{"formula": "trigonal Al6Cu3Rh", "sg": "P3m1, #156", "xc": "WC", "remark": "doubtful: it includes the strain energy of another functional's geometry", "E_form [eV atom⁻¹]": -0.39}
{"formula": "CaMnCl6", "sg": "R-3", "xc": "r2SCAN", "magnetic moment per atom [μB per atom]": 0.38}
{"formula": "trigonal Al6NP4As", "sg": "P3m1, #156", "xc": "PBEsol", "Voigt–Reuss–Hill shear modulus [GPa]": 37.06, "polycrystalline Young's modulus (Hill) [GPa]": 97.81, "stiffness matrix element C11 [GPa]": 134.1, "stiffness matrix element C12 [GPa]": 75.87, "stiffness matrix element C13 [GPa]": 51.68}
{"formula": "orthorhombic Cu3Tl2Se4", "sg": "Fmmm, #69", "xc": "r2SCAN", "DOS near E_F (about ±0.2 eV) [states/eV per atom]": 0.628}